Calculated properties

Y2MgCo5B2 (space group P4/mbm) by r2SCAN -> mean net atomic charge of Y from Bader analysis 1.52 e, mean net atomic charge of Mg from Bader analysis 1.54 e, mean net atomic charge of Co from Bader analysis -0.67 e, mean net atomic charge of B from Bader analysis -0.61 e
ScRuRhSb (space group F-43m) by r2SCAN -> mean net atomic charge of Sc from Bader analysis 1.54 e, mean net atomic charge of Ru from Bader analysis -0.81 e, mean net atomic charge of Rh from Bader analysis -0.85 e, mean net atomic charge of Sb from Bader analysis 0.12 e
Ba$_{2}$Au$_{3}$Ga$_{6}$ (space group P-62m) by r2SCAN -> mean net atomic charge of Ba from Bader analysis 1.29 e, mean net atomic charge of Au from Bader analysis -1.12 e, mean net atomic charge of Ga from Bader analysis 0.13 e
La$_{5}$Co$_{2}$ (space group C2/c) by r2SCAN -> mean net atomic charge of La from Bader analysis 0.67 e, mean net atomic charge of Co from Bader analysis -1.68 e